First-principles data

Q: What does r²SCAN+rVV10 give for CoCp(CO)2 adsorbed on bare Ti(0001) (coverage 0.84 per nm², intact) (remark: partly dissociated, with a bond stretched by over 18%; may include a change of the slab's magnetic state; the slab's magnetism is unchecked; the slab's magnetism is probably much exaggerated)?
A: The maximum change in Co–C bond length upon adsorption is 2.235 Å.